Computed values

With r2SCAN, we obtain for a neutral vacancy on the titanium sublattice (VTi) in Ti3GaC2 MAX phase (4f (1/3, 2/3, z) with z = 0.13, Ti-rich chemical potentials) an E_form of 5.82 eV.
Calculations on a neutral vacancy on the vanadium sublattice (v_V) in vanadium arsenide (VAs) in Cmcm, no. 63 (V-rich chemical potentials) with r2SCAN yield an E_form of 2.30 eV.
With r2SCAN, we obtain for a neutral vacancy on the aluminum sublattice (VAl) in D022 TiAl3 in I4/mmm, no. 139 (2b position, fractional coordinates (0, 0, 0.5), aluminum-rich conditions) an E_form of 2.56 eV.
Calculations on a neutral vacancy on the hafnium sublattice (VHf) in monoclinic HfO2 in P2_1/c, no. 14 (Hf-rich chemical potentials) with r2SCAN yield an E_form of 15.47 eV.